DFT results

formula  space group  system  theory  remark  result
fluorinated β-Ga2O3(010), with 2.9 terminal F and 8.7 bridging F per nm²  -  surface Ga atom (bonded to 2 O and 2 F, and to 2 Cl of the adsorbate; 0.9 Å below the adsorbate-free surface's top heavy atom) beside reacted HfCl4 (split into Cl3Hf (on F and Ga) and Cl (on Ga)), coverage 0.73 per nm²  HSE06 ΔSCF on r2SCAN+rVV10 geometries  its lab check passed, but had no case like this; the surface is metastable, as it has a lower form; its calibration, in a metal, may not carry over; other products may be lower  core-level Ga 2p3/2 binding energy (from the vacuum level of the adsorbate-free surface, calibrated to one measured line) 1125.60 eV
InGaZnO₄ (amorphous, surface OH: 6.9 nm⁻²)  -  band of the Si-H stretch of SiH2 bonded to two O (the higher in wavenumber of 2 such; one mode per cell) at the reacting site after the step O-H* + O-SiH2(NHtBu)* → (O)2SiH2* + tBuNH2 (earlier: SiH2(NHtBu)2 binds at O-H and loses NHtBu as tBuNH2), 1.2 nm² cell  GGA-PBEsol  such values missed their lab check in r2SCAN+rVV10; one small patch, and a learned potential made the glass; the product may have lower forms  harmonic wavenumber 2142 cm-1
an As vacancy with added F near the interface of pseudomorphic In0.5Ga0.5As on InP(001)  -  0.8 Å into the In0.5Ga0.5As from interface 1  r2SCAN meta-GGA  one site in one model; its depth differs with its charge; not checked against measurements  binding energy (positive if bound) relative to a free F atom (charge 0 before and after) 5.40 eV; binding energy (positive if bound) relative to a free F atom (Fermi level at the VBM of In0.5Ga0.5As) 4.95 eV; binding energy (positive if bound) relative to a free F atom (Fermi level at mid-gap of In0.5Ga0.5As) 5.05 eV; binding energy (positive if bound) relative to a free F atom (Fermi level at the CBM of In0.5Ga0.5As) 5.14 eV
aminated m-HfO₂(001) with 3.8 bridging NH₂/nm² and 3.8 bridging OH/nm²  -  Cl atom (bonded to N of the surface) of reacted Cl2 (split into Cl (on Hf) and Cl (on N)), coverage 0.95 per nm²  r2SCAN on r2SCAN+rVV10 geometries  the surface is metastable, as it has a lower form; other products may be lower; less sure, as electrons probably drifted into a level that the hole pulls down  Bader charge of Cl (with the core hole, counting its charge) 0.43 e; adsorbate's gain of Bader electrons with the core hole (which overstates the charge transfer) 0.52
initially bare amorphous Al2O3, after replacing 9.9 O per nm² by S  -  reaction O(surface) + H2S(g) → S(surface) + H2O(g), 1.11 nm² cell  r2SCAN+rVV10  not checked against measurements; a rebuilt layer, which a real surface needn't reach; one patch of a glass that a learned potential made; the slab may be too thin  mean reaction energy (from zero up to this coverage) 0.73 eV; mean reaction energy (from 7.2 per nm² up to this coverage) 0.93 eV
rutile SnO2  P42/mnm  N on O's site next to interstitial H, charge 0, Cs symmetry, local vibrational mode: the highest of 4, mainly a stretch of N-H  PBEsol at r2SCAN's lattice  -  harmonic wavenumber 3203 cm-1
Al(CH3)2 adsorbed on Al-terminated θ-CuAl2(001) precovered with 3.8 (Cp) per nm²  -  1.83 nm² cell  rev-vdW-DF2  the surface itself rearranges; an adsorbed state may be short-lived; the search may have missed a lower arrangement of the layer  net Bader charge on the adsorbate 0.45 e; work function change on adsorption 0.00 eV; highest harmonic wavenumber of the adsorbate 3046 cm-1
a-InGaZnO (In:Ga:Zn = 4:1:1)  -  O atom (bonded to 3 In; to 4 In without the defect; 3.28 Å from the defect) at interstitial H (charge -1; as a hydroxyl; nearest metals Zn at 2.4 Å, In at 2.5 Å, Zn at 2.7 Å, In at 2.8 Å and In at 3.0 Å)  LAK on r2SCAN geometries  such values missed their lab check; a learned potential made the glass; it may ionize in a larger cell; metals trap two of the electrons, and in HSE06 such forms are almost never as stable as charge +1; the sign means little, as η is near 1  quadrupole coupling C_Q of ¹⁷O 3.70 MHz
molybdenum monocarbide  P-6m2, no. 187  Ge diffusion via vacancies, on C's site, paired with a vacancy of C  optB86b-vdW on r2SCAN geometries  not checked against measurements  solute-vacancy binding energy (positive if they attract) 0.21 eV
first intermediate in the aqueous cleavage of the Si-O bond of Si(NH2)(OH)2-OSiH3 (a cluster model of silicon oxynitride) by HF2⁻ with NH4⁺  -  3 further explicit waters, etchant at 1 mol/L, its parts already together, associative path; at this point: adduct  ωB97M-V/SMD//B3LYP-D4  -  Si-O Wiberg bond order (bond to the leaving group) 0.68; intrinsic atomic orbital charge on the central Si 1.90 e; intrinsic atomic orbital charge on the leaving O -1.03 e; Si-F Wiberg bond order (new bond) 0.50
GaSe/SnSSe van der Waals heterostructure with GaSe below and SnSSe above, AbbA BcA stacked, SnSSe sequence Se-Sn-S from the bottom  -  sites lettered from the bottom, anions in capitals, strained to a common lattice  rev-vdW-DF2  not checked against measurements; sensitive to the choice of valence shells  interlayer spacing between the facing atomic planes 3.156 Å
bare, unpassivated (100) TiN  -  N atom (in C12H29N3Ta; bonded to 2 C and Ta) of the adsorbed product of the step Ta(NtBu)(NEt2)3 → Ta(NtBu)(NEt2)2* + NEt2*, coverage 0.86 per nm²  r2SCAN ΔSCF on r2SCAN+rVV10 geometries  its lab check passed, but had no case like this; the product may have lower forms  initial-state part of the N 1s shift (relative to the substrate's own line) 0.90 eV
β-silicon nitride  -  Hg-for-Si substitution, charge +1, spin 3/2, about C1 symmetry, nucleus: Si with 4 N at 1.71 to 1.74 Å, 1.74 Å from the atom with the most spin, the higher in isotropic coupling's size of 2 such  r2SCAN on HSE06 geometries  the ground state is unsure  net spin on the atom (in its Voronoi cell) -0.002 electrons
pristine Pt(111)  -  ordered monolayer of the phosphonic acid C8H19O3P (R-PO(OH)2 → RPO3H* + ½ H2, R = octyl)  BEEF-vdW on rev-vdW-DF2 geometries  this kind of calculation missed its lab check; at one density or more, includes a rearrangement of the surface  packing density with the lowest energy per molecule (out of 3.75, 4.28 and 5) 3.75 molecules/nm²
t-phase HfO₂ (space group P42/nmc) with 6.25 cation% Sn  -  clamped to the polar phase's (001) plane at 0% biaxial strain, in its own lowest orientation, one quasi-random Hf30Sn2O64 cell  DFT-LDA  not checked against measurements; the tetragonal cell is distorted, and is tetragonal only on average  mean optical permittivity 5.12
InSb (space group F-43m) doped with 2.3×10²⁰ cm⁻³ Cd occupying 1.56% of the In sublattice  -  periodic array of neutral dopants, at the undoped r2SCAN+rVV10 lattice, site symmetry -43m  r2SCAN meta-GGA  not checked against measurements  mean nearest-neighbor distance of Cd 2.788 Å; displacement of Cd from the lattice site 0.00 Å; mean nearest-neighbor distance of the replaced atom in the undoped host 2.824 Å
polar orthorhombic (Pca21) Hf0.5Zr0.5O2 with Mg on 3.12% of the cation sites, compensating vacancies on 1.56% of the O sites and uncompensated vacancies on 1.56% of the O sites  -  stress-free, one quasi-random Zr16Hf15MgO62 cell  r2SCAN+rVV10  -  mean Born effective charge of Mg 2.28 e; mean Born effective charge of Hf 5.25 e; mean Born effective charge of Zr 5.17 e; mean Born effective charge of O -2.64 e
subsurface interstitial C under the Si/Ti-terminated TiSi(210) surface  -  axes b < c < a, 1.0 C atoms/nm², most stable site 2.15 to 4.3 Å deep  RPBE on rescaled rev-vdW-DF2 geometries  the same calculation in rev-vdW-DF2 missed its lab check on pure metals  absorption energy (C taken from gaseous CH4 minus 2 H2, negative if exothermic) 2.73 eV; energy relative to C on the surface 0.15 eV
aluminum nitride  -  Na-for-Al substitution, charge -1, spin 1/2, about Cs symmetry, nucleus: Al with 4 N at 1.87 to 1.88 Å, 1.88 Å from the atom with the most spin, mean of 2 alike  r2SCAN on HSE06 geometries  -  quadrupole coupling eQVzz/h of ²⁷Al 3.62 MHz; net spin on the atom (in its Voronoi cell) -0.004 electrons
a-InGaZnO (In:Ga:Zn = 5:1:6)  -  O atom (bonded to 2 In and 2 Zn; 3.12 Å from the defect) at an O vacancy holding one H (charge -1; as H on metal; the missing O was bonded to 4 Zn; nearest metals Zn at 1.8 Å, Zn at 1.9 Å, Zn at 2.1 Å, Zn at 2.1 Å and Ga at 3.5 Å)  r2SCAN meta-GGA  not checked against measurements; a learned potential made the glass; it may ionize in a larger cell; metals trap two of the electrons, and in HSE06 such forms are almost never as stable as charge +1; without the cell's charged background, about 0.2 eV higher per unit of positive charge; with the core hole its sign may differ  initial-state O 1s binding-energy shift (relative to its element's mean in the defect-free film) -0.06 eV; initial-state O 1s binding-energy shift (relative to the same atom without the defect) -0.20 eV
product complex of the gas-phase abstraction Ru(EtCp)2 + F → Ru(cyclo[C(CHCH3)CHCHCHCH])(EtCp) + HF  -  doublet  ωB97X-D3(BJ)  -  C-H distance (bond that the reaction breaks) 4.50 Å; C-H Mayer bond order (bond that the reaction breaks) 0.00; F-H distance (bond that the reaction forms) 0.95 Å; F-H Mayer bond order (bond that the reaction forms) 0.90
hexagonal La2O3  P-3m1  Hf on La's site next to a vacancy of La, in its lowest form at each charge  HSE06 hybrid DFT  not checked against measurements  relaxation volume (charge 0) 6.6 Å³; slope of the formation energy with tensile biaxial strain in the (001) plane (charge 0) -105 meV/%; slope of the formation energy with tensile strain under uniaxial stress along [100] (charge 0, minimum over orientations) -28 meV/%; slope of the formation energy with tensile strain under uniaxial stress along [100] (charge 0, maximum over orientations) -7 meV/%
ordered Hf₀.₅Zr₀.₅O₂  Pc, no. 7  Al-for-Hf substitution complexed with a N-for-O substitution, polar orthorhombic phase, Hf and Zr in alternate (001) planes, charge +3, spin 1/2, on the O site with 2 Hf and 1 Zr at a mean 2.11 Å, about C1 symmetry, nucleus: N with 2 O at 1.32 to 1.34 Å and 1 Al at 1.94 Å, part of the defect and with the most spin  DD-PBE0 on HSE06 geometries  -  isotropic ¹⁴N hyperfine coupling a 40.7 MHz; axial ¹⁴N hyperfine coupling b (A∥ = a + 2b) 34.7 MHz; quadrupole coupling eQVzz/h of ¹⁴N 4.80 MHz; net spin on the atom (in its Voronoi cell) 0.568 electrons
boron nitride  F-43m, no. 216  Mn-for-B substitution, charge +2, spin 1, about Td symmetry, nucleus: B with 4 N at 1.55 to 1.57 Å, 4.44 Å from the atom with the most spin, mean of 12 alike  r2SCAN on HSE06 geometries  -  quadrupole coupling eQVzz/h of ¹¹B -0.23 MHz; net spin on the atom (in its Voronoi cell) 0.000 electrons